Calculated properties

Calculations on a wurtzite Zn$_{0.67}$Mg$_{0.33}$O(0001) capacitor with Mo-terminated MoN(0001) electrodes under short-circuit boundary conditions (8 cation planes thick, ordered alloy with zigzag chains of the rarer cation, NiAs-type MoN strained to fit the film, single domain, planes counted from the interface that the polarization points away from) with r2SCAN+rVV10 (remark: not checked against measurements; an interface reacted) yield an out-of-plane polar cation-anion offset in cation plane 7 of 0.54 Å and an out-of-plane polar cation-anion offset in cation plane 8 of 0.48 Å.